DFT results

Hg$_3$I (mercury iodide) in Cmmm, no. 65 was studied in r2SCAN+rVV10, where its ratio of the second-greatest to the greatest of the three principal plasma energies equals 0.53.